Computed values

## ordered CdTe0.5S0.5 (space group #8)
DFT-LDA results
remark: doubtful: it includes the strain energy of another functional's geometry
E_mix (ref. CdS and CdTe, both P63mc): 19.00 meV per atom